crystal & symmetry & functional & mean atomic volume [Å³/atom] \\
\hline
YTaSe4 & P2/c & LDA & 23.5 \\
TiTaAl$_2$ & Pmmm, #47 & PBEsol & 16.0 \\